HSE06 on r²SCAN+rVV10 geometries gives a substrate-free ZrO$_{2}$ film with a thickness of 8 cation layers, cut parallel to the (011) plane of the polar Pca21 crystal (clean slab at -1.5% equibiaxial strain, polar axis along [001]) (remark: not checked against measurements; includes the effect of the field from its faces' net charge; it may have no barrier to the lower form; only metastable) an excess energy per surface area (mean of both faces, relative to the equally strained crystal) of 1.716 J/m² and an energy relative to the bulk monoclinic (P21/c) phase without strain of 568.9 meV per cation.